Simulation summary

## reaction Ir(MeCp)(cod)* → Ir(cyclo[C(CH2)CHCHCHCH])(cod)* + H* on Ir(211) precovered with 7.7 CO per nm², 1.82 nm² cell, cod: 1,5-cyclooctadiene
harmonic transition-state theory on r2SCAN+rVV10//rev-vdW-DF2 results
remark: the same calculation in rev-vdW-DF2 missed its lab check on clean surfaces' barriers; any barrier to entering the layer is left out; may be too fast, as any rise to the separated fragments isn't counted
log10 of the reaction probability per collision from the gas (300 °C, if the layer doesn't block it): 0.0

## Mo(acac)3* -> Mo(CH3C(O)CC(CH3)O)(acac)2* + H* on Mo(110), NH precoverage 6.8 per nm², 1.75 nm² cell, acac: acetylacetonate
harmonic transition-state theory on RPBE//rev-vdW-DF2 results
remark: may be too fast, as any rise to the separated fragments isn't counted
log10 of the reaction probability per collision from the gas (300 °C, if the layer doesn't block it): -24.3

## reaction Ni(CH2CHCH2)(Cp)* → Ni(Cp)* + CH2CHCH2* on Al/Ni-terminated NiAl(110) precovered with 4.3 C2H5 per nm², surface cell area 0.94 nm²
harmonic transition-state theory on RPBE//rev-vdW-DF2 results
remark: the layer rearranges into a higher form than its reference, and a lower one may exist; DFT didn't follow the whole path; may be too fast, as any rise to the separated fragments isn't counted
log10 of the reaction probability per collision from the gas (300 °C, if the layer doesn't block it): -40.1

## RhCl(PF3)2* dissociation into RhCl(PF3)* and PF3* on Zn-precovered Rh(111) (15.9 Zn/nm²), surface cell area 1.57 nm²
harmonic transition-state theory on RPBE//rev-vdW-DF2 results
remark: no saddle was found on the path; may be too fast, as any rise to the separated fragments isn't counted
log10 of the reaction probability per collision from the gas (300 °C): -1.4

## the reaction Ru(acac)3* → Ru(CH3C(O)CHC(CH2)O)(acac)2* + H* on Ru(0001) precovered with 5.7 NH per nm², 1.59 nm² cell, acac: acetylacetonate
harmonic transition-state theory on rev-vdW-DF2 results
remark: this method missed its lab check on clean surfaces' barriers; any barrier to entering the layer is left out; may be too fast, as any rise to the separated fragments isn't counted
log10 of the reaction probability per collision from the gas (300 °C, if the layer doesn't block it): 0.0

## the reaction Ti(CH3CH(CH3)O)4* → Ti(CH3CH(CH3)O)3* + CH3CH(CH3)O* on Si-terminated C54-TiSi2(111) precovered with 3.3 N(CH3)2 per nm², 1.82 nm² cell
harmonic transition-state theory on RPBE//rev-vdW-DF2 results
remark: only an estimate, as no saddle converged; may be too fast, as any rise to the separated fragments isn't counted
log10 of the reaction probability per collision from the gas (300 °C, if the layer doesn't block it): -35.4

## surface reaction TaF5(a) → TaF4(a) + F(a) on the Si termination of TaSi2(10-12) in the presence of 15.7 preadsorbed Si atoms per nm², surface cell area 1.53 nm²
harmonic transition-state theory on RPBE//rev-vdW-DF2 results
remark: the layer has a lower arrangement that the search missed; the surface itself rearranges; the layer is metastable
log10 of the reaction probability per collision from the gas (300 °C): -3.7

## SiHCl3* → SiCl3* + H* on Br-precovered, Si-terminated tetragonal WSi2(112) (6.4 Br/nm²), surface cell area 1.24 nm²
harmonic transition-state theory on RPBE//rev-vdW-DF2 results
remark: the layer has a lower arrangement that the search missed; the barrier may be too high, as the path starts above the reactants' lowest state; the surface itself rearranges; the layer rearranges into a higher form than its reference, and a lower one may exist; may be too fast, as any rise to the separated fragments isn't counted
log10 of the reaction probability per collision from the gas (300 °C, if the layer doesn't block it): -28.7